Simulation summary

H-passivated Si(001)-(2×1), reaction Si3H8(g) + H* → Si2H5* + SiH4(g) (exchange with a surface group; the molecule's Si atom gives one of its own H atoms to the leaving group, and takes the surface's) at a surface Si atom, lateral cell area of 2.36 nm²
functional: transition-state theory on ωB97M-V//r2SCAN+rVV10 with a CCSD(T) cluster correction
remark: not checked against measurements
log10 k_ads→TS (k in s⁻¹) at 800 °C: 4.5
log10 k_ads→TS (k in s⁻¹) at 1000 °C: 5.8